Simulation summary

We ran r²SCAN+rVV10 on the reaction SiCl4(g) + H* → SiCl3* + HCl(g) (exchange with a surface group; the two bonds swap partners) at a surface Si atom on hydrogen-passivated silicon (110) surface (surface cell area 1.25 nm²) and found that its length of the newly formed Si-Si bond in the product is 2.36 angstrom.